Simulation summary

MGGAC run on Cs₂AlH₃F₂ in Amm2 (remark: doubtful) finished: hole mass (harmonic mean over directions) = 4.692 m_e